Calculated properties

Crystal & Space group & System & Theory & Remark & Calculated energy band gap [eV] & experimental value \\
\hline
tetragonal LaNaCs2F6 & I4/m & lattice fixed to that of Rb2NaLaF6 & PBEsol & - & 6.9 & - \\
monoclinic AlGa2B2As5 & Cm & - & HSE06 & - & 1.2 & - \\
orthorhombic MnCd3S3Se & Amm2 & (001) in-plane biaxial strain of -1% & HSE06 & - & 1.9 & - \\
TiCo5 & F-43m & +0.75% biaxial strain in the (001) plane & r2SCAN & doubtful & 0.0 & - \\
Sb2S3 (antimony(III) sulfide) & - & free-standing 2D crystal, -0.8% uniaxial strain along the shortest lattice vector & PBEsol & - & 1.2 & - \\
tetragonal NiMgO2 & P4/mmm & - & rev-vdW-DF2 & - & 0.0 & - \\
SrCaPd2CuGe3 & P1 & - & r2SCAN+SOC & - & 0.0 & - \\
hexagonal CoFe3Zr2 & P6_3/mmc & lattice fixed to that of Nb2Fe3Co & PBEsol & - & 0.0 & - \\
LiZn2GaS4 & I-42m & -2.4% biaxial strain in the (100) plane & r2SCAN & - & 3.2 & - \\
rhombohedral Cu2Rh7Sr3 & R-3m & pressurized to 2.5 GPa & HSE06 & - & 0.0 & - \\
hexagonal Hf2Si (dihafnium silicide) & P-62m & - & HSE12 & - & 0.0 & - \\
orthorhombic Bi2ZnCaBa & Cmc2_1 & - & PBEsol & - & 0.0 & - \\
trigonal CrRbSe2O8 & P-3 & parallel spin alignment & HSE06 & - & 4.7 & - \\
monoclinic PdGeS2Se & C2/m & - & rev-vdW-DF2 & - & 0.9 & - \\
tetragonal Co4EuP3 & P4/mmm & - & HSE06 & - & 0.0 & - \\
rhombohedral CuPtW2Nb4 & R-3m & - & HSE06 & - & 0.0 & - \\
ZrW3SSe7 & Cm & - & PBEsol & - & 0.0 & - \\
monoclinic Sc4As2SbSe & P2/m & (001) in-plane biaxial strain of +1.2% & PBEsol & - & 0.0 & - \\
SnGeS2Se2 & - & free-standing 2D crystal & r2SCAN & - & 0.7 & - \\
tetragonal Ni4Ta3 & I4/mmm & uniaxial strain ε = -2% along [100] & PBEsol & - & 0.0 & - \\
monoclinic CdCu2SiSe2Te2 & C2 & - & HSE06 & - & 1.3 & - \\
monoclinic Al2GaInP2SbAs & Cm & - & PBE0 & - & 1.3 & - \\
awaruite (FeNi3) & - & (111) in-plane biaxial strain of +3% & PBEsol & - & 0.0 & - \\
wolframite-type nickel(II) tungstate & - & ↑↓↑↓ spin order & HLE16 & - & 1.0 & NiWO4 (wolframite, P2/c): band gap = 2.97 eV \\